DFT results

When the Rh_Si defect in β-Si₃N₄ (Q = -2, S = 3/2, point group ~Cs) is calculated with DD-PBE0 on HSE06 geometries, the net spin on all the N atoms is 0.74 electrons, the net spin on all the Rh atoms is 2.10 electrons and the net spin on all the Si atoms is 0.16 electrons.